Calculated properties

crystal & space group & theory & distance between the nearest molybdenum and oxygen atoms [angstrom] & distance between the nearest manganese and oxygen atoms [angstrom] & distance between the nearest strontium and oxygen atoms [angstrom] \\
\hline
Sr3Mn2MoO9 & P-3m1 & r2SCAN+U & 1.91 & 1.94 & 2.69 \\